DFT results

When a vacancy of Al next to a vacancy of N in wurtzite AlN [P63mc] (net spin 1 μB at charge -1 and 0 μB at charge -2) is calculated with DD-r2SCAN (remark: such values missed their lab check), the E_em^vert (e⁻ capture, initial q = -1) is 2.26 eV, the vertical optical transition energy for electron ionization at q = -2 is 4.52 eV, the vertical emission energy for radiative hole capture at charge state -2 is 2.13 eV and the vertical valence-band-to-defect transition energy, initial charge -1 is 4.39 eV.
When an O atom (bonded to 3 In and 1 Zn; to 3 In without the defect; 3.19 Å from the defect) at an O vacancy (charge +2; the missing O was bonded to 3 In; nearest metals In at 2.3 Å, In at 2.5 Å, In at 2.8 Å, In at 3.0 Å and In at 3.1 Å) in amorphous In-Ga-Zn-O (In:Ga:Zn = 4:1:1) is calculated with DFT-r2SCAN (remark: not checked against measurements; a learned potential made the glass; without the cell's charged background, about 0.2 eV higher per unit of positive charge; with the core hole its sign may differ), the ΔE_B(O 1s, initial state) with respect to the pristine-film O average is -0.18 eV and the O 1s binding energy shift without final-state effects, relative to the same atom in the absence of the defect is 0.17 eV.
We ran r2SCAN+rVV10 on a surface Cu atom (bonded to 9 Cu, and to Si of the adsorbate; 0.1 Å below the adsorbate-free surface's top heavy atom; one of 2 alike) beside the adsorbed product of the step SiH2* → SiH* + H* (earlier: SiH4 dissociates at its bond to H, then the fragment gives H to the face) on bare Cu(111) (coverage 1.14 per nm²) (remark: the product may have lower forms) and found that its shortest Cu–Cu bond is 2.41 Å, its longest Cu–Cu bond length is 2.83 Å and its Cu–Si bond length to the adsorbate is 2.20 Å.
We ran r2SCAN+rVV10 on the band of the symmetric C-H stretch of CH3 bonded to N (6 modes per cell) at the reacting site after the step C-H* + Hf(NMe2)4 → C-Hf(NMe2)3* + HNMe2 on diamond (111) slab with every top-layer C capped by a single H (supercell cross-section 0.9 nm²) (remark: the product may have lower forms) and found that its intensity-weighted band center in the harmonic approximation is 2923 1/cm, its anharmonic vibrational frequency in the Morse approximation is 2794 1/cm and its harmonic frequency with H replaced by D is 2101 1/cm.
When a (001)-oriented ferroelectric KNbO3 film (P4mm) sandwiched between short-circuited ruthenium-terminated RuAl(001) electrodes (16 cation planes thick, ending in NbO2 below and KO above, CsCl-type RuAl strained to fit the film, abrupt single-domain model, polarized toward the top interface, at the interface that the polarization points away from) is calculated with r2SCAN+rVV10 (remark: not checked against measurements; the electrode is strained by up to 5.8%), the areal number density of film O to electrode Ru contacts is 12.7 per nm², the shortest O(film)–Ru(electrode) distance is 2.09 Å, the mean contact distance between the film's oxygen and the electrode's ruthenium atoms is 2.09 Å, the areal number density of film Nb to electrode Ru contacts is 25.4 per nm², the shortest Nb(film)–Ru(electrode) distance is 2.89 Å and the mean contact distance between the film's niobium and the electrode's ruthenium atoms is 2.89 Å.
We ran LAK on r2SCAN geometries on an O atom (bonded to 2 Ga and 1 Zn; 3.35 Å from the defect) at interstitial H (charge +1; as a hydroxyl; nearest metals Ga at 2.5 Å, Ga at 2.6 Å, Ga at 2.7 Å, Zn at 2.9 Å and Ga at 2.9 Å) in amorphous Ga-Zn oxide (Ga:Zn = 2:1) (remark: such values missed their lab check; a learned potential made the glass; includes a lasting rearrangement of the glass) and found that its ¹⁷O quadrupolar coupling constant C_Q is 4.88 MHz.
We ran r2SCAN on HSE06 geometries on In on Hf's site next to N on O's site in monoclinic HfO2 [P21/c] (charge +3, spin 1/2, on the O site with 3 Hf at a mean 2.08 Å, about C1 symmetry, nucleus: Hf with 7 O at 2.02 to 2.24 Å and 1 N at 2.58 Å, 2.58 Å from the atom with the most spin) and found that its spin density integrated over the atom's Voronoi cell is 0.002 electrons.
When an ordered monolayer of the amine C4H11N (R-NH2 → RNH2*, R = butyl) on bare MgO(100) (3.79 molecules per nm², 1 per cell) is calculated with rev-vdW-DF2 (remark: this kind of calculation missed its lab check; such tilts were far too large), the inclination of the molecular tails to the surface normal is 60 degrees.
When an arsenic vacancy with H added, close to the interface between Al2O3 and As-terminated GaAs(001) (0.7 Å beneath the top (001) surface of GaAs, As-terminated, in contact with Al2O3, interface 1) is calculated with HISS (remark: one site in one model; the glass itself may hold the carrier; its depth differs with its charge; the same calculation in HSE06 missed its lab check), the E(0/-1) − E_V, with E_V of GaAs is 1.01 eV.
We ran optB88-vdW//rev-vdW-DF2 on Rh(Me-amd)(CO)2(ads) → Rh(CH3NC(CH3)NCH2)(CO)2(ads) + H(ads) on the Rh(111) surface precovered with 10.2 Si atoms per nm² (1.57 nm² cell, Me-amd: N,N'-dimethylacetamidinate) (remark: the same calculation in rev-vdW-DF2 missed its lab check on clean surfaces' barriers; it binds differently on the clean surface) and found that its coverage-induced shift of the transition-state energy from its clean-surface value, both relative to the gas phase is 0.73 eV.
When an O atom (bonded to 3 Ga; 2.66 Å from the defect) at interstitial H (charge -1; as a hydroxyl; nearest metals Ga at 2.3 Å, Ga at 2.5 Å, Ga at 2.7 Å, Ga at 2.8 Å and Ga at 3.0 Å) in Ga2O3 with an amorphous structure is calculated with DFT-r2SCAN (remark: not checked against measurements; a learned potential made the glass; metals trap two of the electrons; includes a lasting rearrangement of the glass; without the cell's charged background, about 0.2 eV higher per unit of positive charge; with the core hole its sign may differ), the ΔE_B(O 1s, initial state) with respect to the pristine-film O average is -0.10 eV and the O 1s binding energy shift without final-state effects, relative to the same atom in the absence of the defect is -0.05 eV.
We ran r2SCAN+rVV10 on a free-standing (101) film of 6 cation layers cut from tetragonal (P42/nmc) Hf0.5Zr0.5O2 (indexed on a 3.6 × 3.6 × 5.2 Å cell, Hf and Zr in alternate planes, 1×2 cell, bare, doped with 1 Si for Hf per 90 Å² cell, dopants in the second cation layer at the face with the lower vacuum level before doping) (remark: not checked against measurements; the k-mesh can miss a band edge) and found that its ionization potential, face with the higher vacuum level before doping is 7.18 eV, its I_P at the lower-vacuum-level face (pre-doping) is 6.95 eV, its EA of the face with the higher vacuum level before doping is 2.73 eV, its E_A at the face with the lower vacuum level prior to doping is 2.50 eV and its calculated energy gap (counting any surface states) is 4.45 eV.